Calculated properties

clean Rh(111) surface, Br atom (bonded to 3 Rh of the surface; one of 3 alike) of reacted SiBr4 (split into BrSi (on Rh) and 3 × Br (on Rh)), areal coverage of 1.01 per square nanometer by r2SCAN+rVV10 (remark: other products may be lower) → shortest adsorbate–surface Br–Rh distance 2.54 Å, longest adsorbate–surface Br–Rh bond 2.57 Å, height z (z = 0 at the top heavy atom of the adsorbate-free surface) 2.1 Å